cubic Laves phase NbCr2, +1.2% [110] uniaxial strain by DFT (r2SCAN) (remark: without LO-TO splitting) → highest zone-center phonon 406 cm-1
MgZnO2 (P-4m2), -2% uniaxial strain along [001] by BLYP → energy relative to the unstrained cell 0.788 meV/atom, uniaxial stress, positive in tension -0.904 GPa
CaLaFe2C2 (No. 74) by DFT (LDA) → volume 15.7 Å³/atom
Cd2SnS2Te (No. 156) by DFT (PBEsol) → formation energy -0.35 eV/atom
LiZrIn6 (No. 123) by DFT (r2SCAN) → calculated band gap 0.00 eV
CoCuSn4 (No. 123) by DFT (r2SCAN) → volume 20.5 Å³/atom
InGaZnO4 (IGZO) (No. 160), (10-10) plane strained biaxially by -1% by SOGGA11 → volume 12.0 Å³/atom
CrB-type YSi (Cmcm), -1.6% uniaxial strain along [100] by PET-OMat-S (machine-learned potential) → energy relative to the unstrained cell 1.935 meV/atom, uniaxial stress, positive in tension -1.771 GPa
Ba2AsCl (P4/mmm) by r2SCAN0 → calculated smallest direct gap 1.113 eV
Ca2AuAg (No. 123) by hybrid DFT (HSE06) → formation energy -0.49 eV/atom
ordered Hg0.6Zn0.4Te (No. 160) by PET-MAD-S 1.6 (machine-learned potential) → shear modulus (Hill average) 15.76 GPa, Young's modulus (Hill average) 41.99 GPa, elastic constant C11 64.85 GPa, elastic constant C12 29.60 GPa, elastic constant C13 27.17 GPa, elastic constant C33 79.22 GPa
YPt6B2 (P6/mmm) by DFT (PBEsol) → resistivity at 300 K 8.3 μΩ cm